DFT results

formula & case & functional & remark & ¹⁷O QCC (C_Q) [MHz] \\
\hline
low-density amorphous InGaZnO4 (5.24 g/cm³) & O atom (bonded to 2 Ga and 1 Zn; 2.69 Å from the defect) at an O vacancy holding one H (charge -1; as H on metal; the missing O was bonded to 1 In, 2 Ga and 1 Zn; nearest metals Zn at 1.6 Å, In at 2.0 Å, Ga at 2.3 Å, In at 3.2 Å and Ga at 3.4 Å) & HSE06 on r2SCAN geometries & such values missed their lab check; a learned potential made the glass; it may ionize in a larger cell; metals trap two of the electrons, and in HSE06 such forms are almost never as stable as charge +1 & 4.85 \\